Calculated properties

Within ωB97M-V/SMD//B3LYP-D4, the aqueous cleavage of the Si-Si bond of Si(SiH3)F2-SiH3 (a cluster model of silicon) by water (helped by ethylenediamine) (3 further explicit waters, etchant at 1 mol/L, associative path) (remark: this method missed its lab check) is found to have an electronic complexation energy (reactant complex minus separated reactants) of -37.4 kJ mol⁻¹, a TS1 electronic energy relative to infinitely separated reactants (Si-O bond forming, H transferring) of -23.4 kJ mol⁻¹, a relative electronic energy of the first intermediate (adduct, separated reactants = 0) of -105.9 kJ mol⁻¹, a TS2 electronic energy (H transfer, vs. free reactants) of -79.3 kJ mol⁻¹, an E_elec rel. to isolated reactants (2nd intermediate, adduct) of -74.7 kJ mol⁻¹ and an electronic energy of the third transition state relative to the separated reactants (Si-Si breaks) of -62.5 kJ/mol.

HF-induced Ge-H cleavage in GeH(GeH3)F-H (Ge cluster model, aqueous) (extra explicit waters: 3, etchant: 1 M, mechanism: associative) was studied in ωB97M-V/SMD//B3LYP-D4 (remark: this method missed its lab check), where its electronic complexation energy (reactant complex minus separated reactants) equals -24.1 kJ mol⁻¹, its electronic energy change from the isolated reactants to the first TS (germanium–fluorine bond formation and 2 hydrogen transfers) equals -11.1 kJ mol⁻¹, its electronic energy of the adduct intermediate relative to the separated reactants equals -10.5 kJ mol⁻¹, its electronic energy change from the separated reactants to the second transition state, in which the Ge–H bond is cleaved and H is transferred equals 82.7 kJ mol⁻¹ and its product complex (PC) electronic energy relative to infinitely separated reactants equals -33.9 kJ mol⁻¹.

the cleavage of the Si–O bond by H2O2 (O–O bond retained) in water for the Si(OSiH3)2F-OSiH3 cluster model of SiO2 (extra explicit waters: 3, etchant: 1 M, mechanism: associative) was studied in ωB97M-V/SMD//B3LYP-D4 (remark: this method missed its lab check), where its electronic complexation energy (reactant complex minus separated reactants) equals -31.9 kJ mol⁻¹, its TS1 electronic energy relative to infinitely separated reactants (Si-O bond forming, H transferring) equals -5.4 kJ mol⁻¹, its relative electronic energy of the first intermediate (adduct, separated reactants = 0) equals -8.9 kJ mol⁻¹, its TS2 electronic energy (H transfer, vs. free reactants) equals 15.0 kJ mol⁻¹, its E_elec rel. to isolated reactants (2nd intermediate, adduct) equals 11.5 kJ mol⁻¹ and its TS3 electronic energy (Si-O bond breaks, vs. free reactants) equals 12.3 kJ mol⁻¹.

Within ωB97M-V/SMD//B3LYP-D4, the breaking of the Si-O bond in a cluster model of SiO2, Si(OH)2F-OSiH3, on reaction with NH3 in the aqueous phase (extra explicit waters: 3, etchant: 1 M, mechanism: associative) (remark: this method missed its lab check) is found to have an electronic complexation energy (reactant complex minus separated reactants) of -59.8 kJ mol⁻¹, an Eel(TS1, Si-N formation) − Eel(separated reactants) of -29.3 kJ mol⁻¹, a relative electronic energy of the first intermediate (adduct, separated reactants = 0) of -64.3 kJ mol⁻¹, an electronic energy of transition state 2, where the silicon–oxygen bond forms, relative to infinitely separated reactants of -16.8 kJ mol⁻¹, an E_elec rel. to isolated reactants (2nd intermediate, adduct) of -28.1 kJ mol⁻¹ and a relative electronic energy of TS3 (transfer of 3 H, separated reactants = 0) of 14.0 kJ mol⁻¹.

Within ωB97M-V/SMD//B3LYP-D4, the breaking of the Sc-O bond in a cluster model of Sc2O3, Sc(OH)F(H2O)-OSc(OH)2(H2O), on reaction with H3PO4 in the aqueous phase (3 additional explicit water molecules, 1 M etchant, pathway in which the metal first binds the incoming group) (remark: this method missed its lab check; includes the metal's uptake of water; the metal may hold too few waters; forms with a further bridge, which can be much lower, were left out) is found to have an electronic complexation energy (reactant complex minus separated reactants) of -194.4 kJ mol⁻¹, an Eel(TS1, Sc-O formation) − Eel(separated reactants) of -187.4 kJ mol⁻¹, an electronic energy change from the separated reactants to the first intermediate (metal bearing a new group other than water, bond still intact) of -249.7 kJ mol⁻¹, a TS2 electronic energy (H transfer, vs. free reactants) of -202.3 kJ mol⁻¹, an electronic energy ΔE of intermediate 2 measured from the isolated reactants, with the bond retained and a new non-aqua ligand on the metal of -208.5 kJ mol⁻¹ and a TS3 electronic energy (Sc-O bond breaks, vs. free reactants) of -201.8 kJ mol⁻¹.

Zn-O bond cleavage in Zn(OH)(H2O)2-OZn(OH)(H2O)2 (a cluster model for In, Ga, Zn or Sn oxides such as IGZO or ITO) by aqueous HBr (3 extra explicit H2O, [preassociated etchant] = 1 M, via initial coordination of the entering group to the metal) was studied in ωB97M-V/SMD//B3LYP-D4 (remark: this method missed its lab check; includes the metal's uptake of water; the metal may hold too few waters; forms with a further bridge, which can be much lower, were left out), where its electronic complexation energy (reactant complex minus separated reactants) equals -139.2 kJ mol⁻¹, its electronic energy of the first transition state relative to the separated reactants (Zn-Br forms and Zn-O breaks) equals -124.5 kJ/mol, its ΔE_elec (separated reactants → INT, bond intact, new metal-bound group other than H2O) equals -163.0 kJ mol⁻¹, its electronic energy of the second transition state relative to the separated reactants (Zn-O forms and Zn-O breaks) equals -120.8 kJ/mol and its product complex (PC) electronic energy relative to infinitely separated reactants equals -145.3 kJ mol⁻¹.

the aqueous cleavage of the Si-Si bond of SiH(OH)-SiH2 in the ring SiH(OH)(SiH2)4 (a cluster model of amorphous silicon) by OH⁻ (1 M etchant, +3 explicit H2O, direct reaction, no adduct formed) was studied in ωB97M-V/SMD//B3LYP-D4 (remark: this method missed its lab check), where its electronic complexation energy (reactant complex minus separated reactants) equals -83.8 kJ mol⁻¹, its electronic energy of the first transition state relative to the separated reactants (Si-O forms, Si-Si breaks and H transfer) equals -5.0 kJ/mol, its ΔE_elec of the intermediate (bond ruptured, new substituent on the central atom) relative to infinitely separated reactants equals -103.8 kJ mol⁻¹, its TS2 electronic energy (H transfer, vs. free reactants) equals -77.0 kJ mol⁻¹ and its product complex (PC) electronic energy relative to infinitely separated reactants equals -178.2 kJ mol⁻¹.

the breaking of the Si-Sn bond in a cluster model of SiGeSn, SiF3-SnH3, on reaction with HF in the aqueous phase (extra explicit waters: 3, etchant: 1 M, mechanism: associative) was studied in ωB97M-V/SMD//B3LYP-D4 (remark: this method missed its lab check), where its electronic complexation energy (reactant complex minus separated reactants) equals -20.6 kJ mol⁻¹, its electronic energy change from the isolated reactants to the first TS (silicon–fluorine bond formation and 2 hydrogen transfers) equals -17.4 kJ mol⁻¹, its relative electronic energy of the first intermediate (adduct, separated reactants = 0) equals -51.5 kJ mol⁻¹, its Eel(TS2, Si–Sn cleavage) − Eel(separated reactants) equals 6.6 kJ mol⁻¹, its Eel(INT2, bond cleaved, new group on the center) − Eel(separated reactants) equals -5.8 kJ mol⁻¹ and its electronic energy of the third intermediate relative to the separated reactants (with the bond broken and a new group on the center) equals -21.4 kJ/mol.